First-principles data

Task: estimate the rVV10 result for ordered BeBr₁.₅I₀.₅ (space group P1).
Answer: mean atomic volume 28 Å3/atom